Simulation summary

At the rev-vdW-DF2 level, SiH2I adsorbed on Si-terminated PtSi(011) (axes b < a < c) precovered with 4.4 PF3 per nm² (A = 1.58 nm²) (remark: the surface itself rearranges; the layer rearranges into a higher form than its reference, and a lower one may exist; an adsorbed state may be short-lived; the layer has a lower arrangement that the search missed; the search may have missed a lower arrangement of the layer) shows a net charge of the adsorbed species by Bader analysis of 0.12 e, a ΔΦ (after minus before adsorption) of 0.14 eV and a largest harmonic frequency of the adsorbed species of 2231 cm-1.